Simulation summary

| Formula | Symmetry | Method | Remark | Formation energy per atom [eV per atom] |
|---|---|---|---|---|
| TiZrPb$_2$O$_6$ | P4/mmm, no. 123 | PBEsol | - | -2.41 |
| ZnCd$_2$MgO$_4$ | P3m1, no. 156 | PBE+D3(BJ) | doubtful: it includes the strain energy of another functional's geometry | -1.51 |